With r2SCAN+rVV10, we obtain for PtNi3Ge2Si2 (Amm2, no. 38) (remark: doubtful: it includes the strain energy of another functional's geometry) a formation energy of -0.29 eV per atom. With PBE+U, we obtain for Li2Ag4CoO4 (P42/nmc, no. 137) a unit-cell parameter a of 7.333 angstrom and a cell length c of 5.191 angstrom. With GW (G0W0@PBE), we obtain for ordered GeS0.25Te0.75 (Pm, no. 6) (+2% uniaxial deformation along [001]) (remark: doubtful: the step to a band edge, which was taken from another method's bands, may not hold here) a computed band gap of 0.35 eV. Calculations on Ba2ZrTiO6 (P4/mmm, no. 123) (-0.5% uniaxial deformation along [001]) with MACE-MPA-0 (machine-learned potential) yield an E_strain of 0.272 meV per atom and a σ (uniaxial, tension positive) of -1.224 GPa.